DFT results

r2SCAN meta-GGA gives an In atom (bonded to 4 O; 3.57 Å from the defect) at an O vacancy (charge +2; the missing O was bonded to 2 In, 1 Ga and 1 Zn; nearest metals In at 2.3 Å, Zn at 2.5 Å, In at 3.0 Å, Ga at 3.3 Å and Ga at 3.4 Å) in amorphous InGaZnO₄ quenched at 270 K/ps (remark: such values missed their lab check, which had only other elements; a learned potential made the glass; includes a lasting rearrangement of the glass) a ¹¹⁵In quadrupole coupling C_Q (eQV_zz/h) of -127 MHz and an asymmetry ηQ of the quadrupole coupling tensor of 0.88.